Simulation summary

Compound	System	Functional	⁶⁹Ga quadrupole coupling constant [MHz]	Spin density integrated over the atom's Voronoi cell [electrons]
GaN	Mn_Ga-Liᵢ pair, charge 0, spin 5/2, about Cs symmetry, nucleus: Ga with 4 N at 1.92 to 1.96 Å, 3.18 Å from the atom with the most spin, mean of 2 alike	DD-PBE0 on HSE06 geometries	-9.75	0.010
beta-Ga₂O₃	Ge_Ga-Ti_Ga pair, charge +1, spin 1/2, on the Ga site with 4 O at a mean 1.84 Å and the Ga site with 6 O at a mean 2.00 Å, about C1 symmetry, nucleus: Ga with 6 O at 1.93 to 2.07 Å, 3.05 Å from the atom with the most spin	r2SCAN on HSE06 geometries	7.07	0.010